{"formula": "Sr2SnS5", "sg": "#18", "xc": "r2SCAN", "ΔE(VB1–VB2) [eV]": 0.00}
{"formula": "SrPtCuAs2", "sg": "#129", "xc": "r2SCAN", "unscreened plasma frequency [eV]": 3.89, "r.m.s. Fermi speed [×10⁵ m/s]": 6.80, "bulk resistivity × electron mean free path [×10⁻¹⁶ Ω m²]": 23.0, "lowest Drude plasma frequency [eV]": 2.48, "max. plasma freq. [eV]": 4.43, "product of resistivity and electron mean free path along the most favourable axis [×10⁻¹⁶ Ω m²]": 18.3}
{"formula": "Tl2PaU2Se6", "sg": "#12", "xc": "r2SCAN+rVV10", "density of states effective mass for electrons [m_0]": 2.5, "300 K effective density of conduction-band states N_C [cm⁻³]": 9.7e+19, "spacing of the two lowest conduction bands in the spin channel of the CBM [eV]": 0.01, "separation between E_c↑ and E_c↓ [eV]": 0.41, "effective mass (holes) [m_0]": 13, "effective hole mass for density of states calculations [m_0]": 15}
{"formula": "Ca2Mg3Ag4", "sg": "#64", "xc": "r2SCAN", "interband part of Im ε(ω) at a photon energy of 0.5 eV": 129, "interband part of Im ε(ω) at a photon energy of 0.75 eV": 66, "interband part of Im ε(ω) at a photon energy of 1 eV": 32, "interband part of Im ε(ω) at a photon energy of 1.25 eV": 19, "interband part of Im ε(ω) at a photon energy of 1.5 eV": 12, "interband part of Im ε(ω) at a photon energy of 2 eV": 6.4}